DFT results

* F (Fmmm): HSE06+D3 (remark: doubtful: two programs disagree under rVV10) theoretical smallest direct gap 6.013 eV
* AgCu2 (I4/mmm): GGA-PBEsol resistivity times mean free path, ρλ (along c) 8.000 10⁻¹⁶ Ω m²
* WTi3C4 (#38): GGA-PBEsol density of states within about 0.2 eV of the Fermi level 0.429 states/eV per atom, shear modulus (Hill average) 63.62 GPa, Young's modulus (Hill average) 172.0 GPa, Poisson's ratio (Hill average) 0.352, longitudinal speed of sound in a polycrystal 6.753 km/s, transverse speed of sound in a polycrystal 3.231 km/s
* NiCu2 (#139): PET-OMat-S (machine-learned potential) (remark: without LO-TO splitting) highest zone-center phonon frequency 252 cm⁻¹